Task: estimate the DD-r²SCAN result for Tc at the Si position (TcSi) in 4H-silicon carbide (P63mc, hexagonal) (Si_h site, net magnetic moment 1 μB when the charge is 0 and 0 μB when it is -1) (remark: such values missed their lab check).
Answer: luminescence band width at 0 K for capture of an electron by the defect with charge 0 0.32 eV and emission linewidth at 0 K for hole capture by the -1 charge state 0.33 eV

Task: estimate the HSE06-D3(BJ)//r²SCAN+rVV10 result for the reaction SiH4(g) + Cl* → H* + SiH3Cl(g) (exchange with a surface group; the two bonds swap partners) at a surface Ge atom on Cl-terminated Ge(110) (surface supercell of 1.36 nm²) (remark: not checked against measurements; includes the strain of a crowded layer).
Answer: adsorption energy of the reactant before it reacts (negative values mean binding) -0.17 eV, E_rxn (separated products vs. separated reactants) -0.57 eV, E_rxn with the gaseous product still adsorbed, relative to the separated reactants -0.90 eV and desorption energy of the volatile product 0.32 eV

Task: estimate the optB88-vdW//r²SCAN+rVV10 result for the reaction Ge-H* + Hf(NMe2)4 → Ge-Hf(NMe2)3* + HNMe2 (Hf(NMe2)4 = tetrakis(dimethylamido)hafnium) on Si0.5Ge0.5(100)-(2×1) with the dangling bond of each dimer atom saturated by one H (supercell area of 1.22 nm²) (remark: r2SCAN+rVV10 missed its lab check on barriers; one random arrangement of the alloy).
Answer: activation energy from the adsorbed state 0.29 eV and transition-state energy relative to the separated reactants -0.58 eV

Task: estimate the PBEsol + Landauer transport result for the Σ5 (001) twist grain boundary in rock-salt TiN (remark: the same calculation in r2SCAN missed its lab check on pure metals' clean boundaries).
Answer: specific resistance 1.22 fΩ m², mean electron reflectivity 57.7 % and specific Landauer conductance (per unit area) 0.4739 ×10¹⁵ S/m²

Task: estimate the LAK ΔSCF on r²SCAN geometries result for an O atom (neighbours Ga at 1.83 Å (which has 4 O), Zn at 1.93 Å (4 O), Zn at 1.97 Å (5 O)) in amorphous Ga-Zn-O with Ga:Zn = 1:1 (quenched sample no. 1, free of defects) (remark: not checked against measurements; a learned potential made the glass).
Answer: oxygen 1s core-level binding energy minus its mean value in the film without defects -0.33 eV

Task: estimate the r²SCAN with semicore states result for a Ga atom (bonded to 5 O at 1.86 to 2.21 Å) in amorphous indium gallium zinc oxide with an atomic ratio of In:Ga:Zn = 1:3:2 (quenched sample no. 3, free of defects) (remark: such values missed their lab check; a learned potential made the glass).
Answer: ⁷¹Ga quadrupole coupling constant (C_Q) 14.7 MHz

Q: What does PW6B95-D3(BJ)//ωB97X-D3(BJ) give for gas-phase ligand exchange between MoCl4 and SiH2I2 to form MoCl3I and SiH2ClI (remark: not checked against measurements)?
A: The ΔH of reaction at 298 K is -22.6 kJ/mol.

Task: estimate the r²SCAN + T-matrix and Boltzmann transport result for a vacancy on the Ga sublattice of alpha-gallium oxide (R-3c, rhombohedral) (charge state -3, free-carrier scattering neglected, defect concentration 1 × 10²⁰ cm⁻³, directionally averaged) (remark: this method missed its lab check on dopants that give free carriers; the defect's scattering is probably a little low; the change in the bonds probably reaches beyond the atoms calculated; a lower structure may have been missed; this charge state may not be the stable one).
Answer: κ_lat at 300 K with boundary scattering (L = 20 nm) 5.06 W/m-K, κ_lat at 300 K with boundary scattering (L = 100 nm) 7.46 W/m-K and κ_lat at 300 K with boundary scattering (L = 1000 nm) 10.9 W/m-K

Task: estimate the DD-r²SCAN result for Zr at the Ge position (ZrGe) in rutile germanium dioxide (P42/mnm, tetragonal) (lowest formation energy configuration for each q) (remark: not checked against measurements).
Answer: minimum principal component of the elastic dipole tensor for q = 0 (positive = expansive) 12.7 eV, middle principal value of the elastic dipole tensor P_ij at q = 0 (positive = expands the crystal) 21.7 eV and largest principal value of the elastic dipole tensor in charge state 0 (positive for lattice expansion) 25.4 eV

Q: What does HSE06 ΔSCF on r²SCAN geometries give for F on O's site next to interstitial H in cubic Sc2O3 (Ia-3) (charge 0, atom: Sc with 1 H at 1.97 Å, 5 O at 2.05 to 2.20 Å and 1 F at 2.47 Å, 2.0 Å from the defect) (remark: such values missed their lab check, which had only other elements)?
A: The Sc 2p binding energy shift with respect to the corresponding site in the pristine bulk is -0.33 eV and the Sc 2p BE shift referenced to the mean over Sc sites in the pristine host is -0.36 eV.

Q: What does hybrid DFT (HSE06) give for complex of O_S and an adjacent in-plane V_S in a free-standing 2H-phase MoS2 monolayer (remark: not checked against measurements)?
A: The neutral formation energy with elemental references O2 gas and α-sulfur is 1.88 eV.

Q: What does r²SCAN+rVV10 give for zinc blende Al0.75Sc0.25N doped with 16.7% In on the cation sites (unstressed, disorder represented by a single Al28Sc12In8N48 quasirandom cell)?
A: The crystal volume per cation-sublattice site is 24.15 Å3.

Q: What does r²SCAN-D4/SMD//B3LYP-D4 with no outer waters give for the reaction [Ru(H2O)6]³⁺ + C2H3N3 ⇌ [Ru(C2H3N3)(H2O)5]³⁺ + H2O in aqueous solution (ligand, in any protonation state: 1,2,4-triazole) (remark: the same calculation in ωB97M-V/SMD missed its lab check; the method's mean absolute error on like measurements is 8.8 log units)?
A: The binding constant expressed as log10 K at 25 °C is 10.3.

Q: What does PBEsol ΔSCF on r²SCAN+rVV10 geometries give for a C atom (bonded to 2 H, C and Si) of intact adsorbed Si(nPr)Cl3 on amorphous Al2O3 with 7.2 OH groups/nm² (adsorption density 0.90 nm⁻²) (remark: not checked against measurements; one small patch, and a learned potential made the glass; the surface is metastable, as it has a lower form; at best metastable, as a reacted form is lower; a bond of the surface opens)?
A: The core-level C 1s binding-energy shift (relative to C bonded to 2 H, C and Si in gaseous Si(nPr)Cl3) is -1.36 eV.

Q: What does PBE0-D4//rev-vdW-DF2 give for solid Ga(hfac)3 (molecular crystal, space group P21/c, 4 formula units per primitive cell, hypothetical packing copied from the Cr analogue) (remark: the same calculation in rev-vdW-DF2 missed its lab check on differences between like compounds; melting and decomposition are ignored; this method overstates metal-organics' vapor pressures, on average over tenfold; a very soft mode may overstate the entropy and pressure)?
A: The log10 of the vapor pressure in Pa at 0 °C is 2.0, the log10 of the vapor pressure in Pa at 25 °C is 3.7, the log10 of the vapor pressure in Pa at 50 °C is 5.1, the log10 of the vapor pressure in Pa at 100 °C is 7.3 and the sublimation temperature at 1 Torr vapor pressure is 275 K.

Task: estimate the CCSD(T)//ωB97X-D3(BJ) result for the gas-phase dissociative ionization e⁻ + MeSH → CH2SH + H⁺ + 2 e⁻ (parent molecule: methanethiol) (remark: not checked against measurements).
Answer: thermodynamic threshold energy at 0 K 17.63 eV

Q: What does PBEsol on r²SCAN+rVV10 geometries give for Sr-doped anatase TiO2 with 1 Sr substituting for Ti and 1 oxygen vacancy per 16 formula units (most favorable arrangement found, cell and ions relaxed, space group Pm, axes referred to ideal anatase, a ≤ b) (remark: this method missed its lab check)?
A: The ion-clamped dielectric constant in the a direction is 6.25, the ion-clamped dielectric constant along b is 6.03 and the cc component of the high-frequency dielectric tensor ε_∞ is 5.74.

Q: What does r²SCAN+rVV10 give for B1 MgO ((111) epi layer, fully strained to NbN, sp. gr. R-3m) (remark: not checked against measurements)?
A: The strain energy referenced to the fully relaxed, stress-free cell is 118.4 meV per formula unit, the mean in-plane stress σ_∥ (tension positive) is 18.1 GPa and the epitaxial strain (biaxial, positive if tensile) is 5.20 %.

Task: estimate the r²SCAN+rVV10 on rescaled r²SCAN geometries result for a B interstitial defect (B_i) in cubic OsAl (Pm-3m, cubic) (B in its ground-state site, adjacent to 2 Al and 4 Os, alpha-rhombohedral boron as the reference state) (remark: not checked against measurements).
Answer: energy of solution ΔE_sol (ZPE not included) 1.04 eV

Q: What does r²SCAN+rVV10//rev-vdW-DF2 give for the reaction CH2C(CH2)O* → CH2C(CH)O* + H* on Ir(111) (remark: the same calculation in rev-vdW-DF2 missed its lab check)?
A: The E_TS − E_IS, with the adsorbed reactant as initial state is 1.19 eV.

Q: What does RPBE give for the Al adatom on Al/Ti-terminated Cmmm Al2Ti(010) (unreconstructed, most stable termination, a < b) (remark: not checked against measurements; uses lower magnetic states in which it wasn't relaxed)?
A: The effective formation energy, measured from the perfectly stoichiometric bulk crystal at 300 °C is 0.87 eV.

Task: estimate the CCSD(T)//PBE0-D3(BJ) result for the gas-phase reaction GeMe3(NEt2) → GeMe3(NHEt) + C2H4 (remark: not checked against measurements).
Answer: enthalpy change of the reaction at 298 K 69.8 kJ/mol

Task: estimate the DFT (r2SCAN) result for an In atom (with a share of the trapped electrons; neighbours O at 2.06, 2.25 and 2.33 Å; nearest metal In at 2.88 Å; 3.65 Å from the defect) at interstitial H (charge -1; as a hydroxyl; nearest metals Zn at 2.4 Å, Zn at 2.5 Å, In at 2.7 Å, Zn at 2.9 Å and Zn at 3.3 Å) in amorphous indium gallium zinc oxide with an atomic ratio of In:Ga:Zn = 5:1:6 (remark: such values missed their lab check, which had only other elements; a learned potential made the glass; it may ionize in a larger cell; metals trap two of the electrons, and in HSE06 such forms are almost never as stable as charge +1).
Answer: ¹¹⁵In NMR quadrupolar coupling parameter C_Q -340 MHz and electric field gradient asymmetry parameter 0.31

Q: What does rev-vdW-DF2//r²SCAN+rVV10 give for the reaction In(CH3)3(g) + H* → In(CH3)2* + CH4(g) (exchange with a surface group; the molecule's C atom bonds to the surface group's H atom, and the rest of the molecule stays on the surface) at a surface N adatom on H-covered InN(0001)-2×2 with N adatoms (1.30 nm² cell) (remark: not checked against measurements)?
A: The activation barrier relative to the adsorbed state is 0.99 eV, the transition-state energy relative to the separated reactants is 0.52 eV, the reverse activation barrier measured from the adsorbed final state is 1.50 eV and the overall energy barrier including desorption (largest rise from any state to a later one) is 0.99 eV.